DFT results

compound	symmetry	functional	remark	energy of mixing from InYAl2N4 and ScYAl2N4 in the P3m1 structure [meV/atom]
Sc2InY3Al6N12	P31m, #157	SCAN	doubtful: it includes the strain energy of another functional's geometry	3.005